DFT results

Within DFT-LDA, a sheet of TaGaOCl4 in C2 (2-layer) is found to have an E$_{vac}$ − E$_{VBM}$ of 7.12 eV.
The (11-20) surface of Ga4AlP3As2 in R3m (7.8 Å film) was studied in HSE, where its E$_{vac}$ − E$_{VBM}$ equals 5.74 eV.
Within r²SCAN, a 2D slab of Ag$_{2}$HfCl$_{6}$ is found to have an E$_{vac}$ − E$_{VBM}$ of 7.12 eV.
The (010) surface of Cs2PbZn2S4 in C2/m (6.1 Å film) was studied in GGA-PBEsol, where its E$_{vac}$ − E$_{VBM}$ equals 3.20 eV.